First-principles data

## WSeTe, sheet
HSE06@PBE results
remark: doubtful
electron affinity: 2.90 eV

## antimony(III) sulfide, freestanding sheet, in-plane εxx = εyy = +1.5%
DFT-PBE results
electron affinity: 4.26 eV

## Bi2Sb4Se3Te6, freestanding sheet
DFT-PBEsol results
electron affinity: 4.56 eV

## HfPtSe3Te, freestanding sheet, in-plane εxx = εyy = +1.6%
DFT (LDA) results
remark: doubtful
electron affinity: 4.72 eV

## HgSnS2, sheet
DFT (LDA) results
remark: doubtful
electron affinity: 4.66 eV

## ScTeCl, freestanding sheet
DFT (LDA) results
electron affinity: 5.09 eV

## hafnium disulphide, freestanding sheet
r2SCAN+rVV10 results
electron affinity: 5.07 eV

## ordered W0.5Mo0.5O3, freestanding sheet
LAK results
remark: doubtful
electron affinity: 7.79 eV

## AuGaBr4, freestanding sheet
DFT-PBEsol results
electron affinity: 4.84 eV

## zirconium(IV) sulfide, freestanding sheet
DFT-PBEsol results
electron affinity: 5.34 eV

## Sb4S3Se3, sheet
PBE+D3 results
remark: doubtful
electron affinity: 4.56 eV

## Si3C5, freestanding sheet
PBEsol+D3(BJ) results
remark: doubtful
electron affinity: 4.33 eV

## PbPSe3, freestanding sheet, at the lattice parameters of PbPTe3
DFT-PBEsol results
electron affinity: 4.73 eV

## Sb2Se2Te, freestanding sheet
revPBE results
remark: doubtful
electron affinity: 4.00 eV

## tin(IV) sulfide, freestanding sheet
HSEsol results
electron affinity: 4.19 eV

## arsenic(III) selenide, freestanding sheet, in-plane εxx = εyy = +1.6%
HSE06@PBE results
electron affinity: 3.46 eV

## ordered In0.75Ga0.25Te, freestanding sheet
DFT-HSE06 results
electron affinity: 3.88 eV

## GeSb2SeTe3, freestanding sheet, uniaxial ε = +0.5% along the shortest lattice translation
DFT-PBE results
remark: doubtful
electron affinity: 4.72 eV

## tin(II) sulfide, freestanding sheet
DFT-HSE06 results
electron affinity: 2.86 eV

## GeS, sheet
DFT-PBE results
remark: doubtful: it relaxed to a cell whose proportions differ from the given one's by over 8%
electron affinity: 3.35 eV

## SnGeSeTe, sheet
HSE06@PBE results
remark: doubtful
electron affinity: 3.94 eV

## CaZnCl4, freestanding sheet
DFT-PBE results
electron affinity: 3.85 eV

## ordered Mo0.5W0.5S2, freestanding sheet
DFT-PBE results
electron affinity: 4.10 eV

## Ga3TeSeS, freestanding sheet
DFT (LDA) results
electron affinity: 3.99 eV